DFT results

Within PBE+D3, InP(110) (thickness t = 8.4 Å) (remark: doubtful: it includes the strain energy of another functional's geometry) is found to have a surface energy of 0.74 J/m². Experimentally, it has a surface energy of 0.86 J/m² ((110) face, fracture surface energy).

Within PET-OMat-S (machine-learned potential), the (001) surface of MnGe (space group P213) (7.1 Å film) is found to have a surface energy of 1.25 J/m².

FeMoSi₂(001) (space group P2₁) (thickness t = 14.0 Å) was studied in r²SCAN (remark: doubtful: it includes the strain energy of another functional's geometry), where its surface energy equals 2.26 J/m².

The (010) surface of HfTiSi2 (space group P21/m) (3.7 Å film) was studied in GGA-PBE (remark: doubtful: it includes the strain energy of another functional's geometry), where its surface energy equals 1.92 J/m².

Within GGA-PBEsol, B27 SiTi(001) (thickness t = 4.9 Å) (remark: doubtful: it includes the strain energy of another functional's geometry) is found to have a surface energy of 2.65 J/m².

Within r²SCAN, MnP-type NiSi(100) (thickness t = 12.7 Å) (remark: doubtful: it includes the strain energy of another functional's geometry) is found to have a surface energy of 2.34 J/m².

Within GGA-PBEsol, rocksalt CTi(001) (thickness t = 10.7 Å) is found to have a surface energy of 1.91 J/m². As measured, CTi (Fm-3m) has a mean surface energy of 1.19 J/m² (face).

Within PET-OMat-S+D3(BJ) (machine-learned potential), AlGaN₄Y₂(010) (space group Cm) (thickness t = 3.5 Å) is found to have a surface energy of 1.12 J/m².

CoGe₂Ni(010) (space group Pmc2₁) (thickness t = 11.9 Å) was studied in MACE-MPA-0 (machine-learned potential), where its surface energy equals 1.83 J/m².

Within PBE+D3(BJ), BiGaInSb(112̄0) (space group R3m) (thickness t = 6.8 Å) (remark: doubtful: it includes the strain energy of another functional's geometry) is found to have a surface energy of 0.50 J/m².

AlCoNi(110) (space group F4̄3m) (thickness t = 5.8 Å) was studied in MACE-MPA-0 (machine-learned potential), where its surface energy equals 1.44 J/m².

orthorhombic BaGeO₃(001) (thickness t = 12.8 Å) was studied in GGA-PBEsol, where its surface energy equals 0.38 J/m².

CN₂Ti₂V(101̄0) (space group P3̄m1) (thickness t = 5.2 Å) was studied in vdW-DF-cx (remark: doubtful: it includes the strain energy of another functional's geometry), where its surface energy equals 3.21 J/m².

HInO₂(100) (space group Pmn2₁) (thickness t = 8.2 Å) was studied in GGA-PBEsol, where its surface energy equals 1.32 J/m².

The (11-20) surface of B2NP (space group R3m) (8.7 Å film) was studied in GGA-PBE, where its surface energy equals 0.38 J/m².

C40 Ge₂Ta(0001) (thickness t = 9.0 Å) was studied in GGA-PBEsol, where its surface energy equals 2.03 J/m².